Computed values

formula; space group; expt.; theory; bulk modulus [GPa]
cubic Pt7Ag; Fm-3m, No. 225; -; PET-OMat-S (machine-learned potential); 224
simple cubic arsenic; -; As (R-3m): bulk modulus 63.1 GPa (298 K); PBEsol; 91
trigonal AlScIn2O4; P-3m1, No. 164; -; revPBE; 115
orthorhombic NbPb2ScO6; Amm2, No. 38; -; MACE-MPA-0 (machine-learned potential); 93